compound	symmetry	system	theory	remark	result
monoclinic ZrO$_2$	P2$_1$/c	$\mathrm{C_{O}}$–$\mathrm{Hf_{Zr}}$ complex, charge +1, spin 1/2, on the O site with 3 Zr at a mean 2.09 Å, about C1 symmetry, nucleus: O with 2 Zr at 2.06 to 2.11 Å and 1 Hf at 2.08 Å, 2.77 Å from the atom with the most spin	r²SCAN on HSE06 geometries	-	quadrupolar coupling constant χ of oxygen-17 -0.76 MHz; integrated spin magnetization in the atom's Voronoi volume 0.027 electrons
HfZrO$_4$	Pc	$\mathrm{Cr_{Hf}}$, polar orthorhombic phase, Hf and Zr in alternate (001) planes, charge -1, spin 3/2, about C1 symmetry, nucleus: O with 1 Cr at 2.05 Å, 1 Zr at 2.12 Å and 1 Hf at 2.13 Å, 2.05 Å from the atom with the most spin	HSE06	the sign means little, as η is near 1	quadrupolar coupling constant χ of oxygen-17 -2.46 MHz; η$_Q$ 0.97
bixbyite In2O3	Ia-3	Ga on In's site next to N on O's site, charge 0, spin 1/2, on the In site with 6 O at a mean 2.19 Å, about C1 symmetry, nucleus: O with 3 In at 2.10 to 2.20 Å and 1 Ga at 2.25 Å, 2.69 Å from the atom with the most spin	r²SCAN on HSE06 geometries	-	quadrupolar coupling constant χ of oxygen-17 -2.38 MHz; integrated spin magnetization in the atom's Voronoi volume 0.076 electrons
ferroelectric orthorhombic HfO$_2$	-	$\mathrm{Al_{Hf}}$–$\mathrm{Ta_{Hf}}$ complex, charge -1, spin 1/2, about C1 symmetry, nucleus: O with 1 Ta at 2.04 Å and 2 Hf at 2.10 to 2.15 Å, 2.04 Å from the atom with the most spin	r²SCAN on HSE06 geometries	the electron may be partly the host's own	quadrupolar coupling constant χ of oxygen-17 2.52 MHz; integrated spin magnetization in the atom's Voronoi volume 0.044 electrons